Calculated properties

HfF4(100) with one added HfF4 unit, ligand transfer F* + BCl3 → Cl* + BFCl2, which hands Cl to the added Hf atom (originally bonded to 6 F), 1.52 nm² cell; r2SCAN+rVV10; new chlorine–hafnium bond length in the product 2.31 angstrom